Computed values

binary-encounter-Bethe (BEB) theory on Hartree-Fock orbitals with an ωB97M-V threshold predicts that gaseous SbO2Br (name: bromodioxoantimony) (remark: not checked against measurements) has a 12 eV total electron ionisation (EI) cross-section of 0.0571 Å².
binary-encounter-Bethe (BEB) theory on G0W0 levels//ωB97X-D3(BJ) gives gaseous SiMe(OMe)3 (name: trimethoxy(methyl)silane) (remark: not checked against measurements) a 12 eV total electron ionisation (EI) cross-section of 0.320 Å², a 15 eV total electron ionisation (EI) cross-section of 1.86 Å², a 20 eV total electron ionisation (EI) cross-section of 6.07 Å², a 30 eV total electron ionisation (EI) cross-section of 12.7 Å², a 50 eV total electron ionisation (EI) cross-section of 18.5 Å² and a 70 eV total electron ionisation (EI) cross-section of 20.0 Å².
binary-encounter-Bethe (BEB) theory on G0W0 levels//ωB97X-D3(BJ) gives gaseous AlH3 (name: aluminium trihydride) (remark: not checked against measurements) a 12 eV total electron ionisation (EI) cross-section of 0.111 Å², a 15 eV total electron ionisation (EI) cross-section of 0.950 Å², a 20 eV total electron ionisation (EI) cross-section of 2.41 Å², a 30 eV total electron ionisation (EI) cross-section of 3.97 Å², a 50 eV total electron ionisation (EI) cross-section of 4.73 Å² and a 70 eV total electron ionisation (EI) cross-section of 4.62 Å².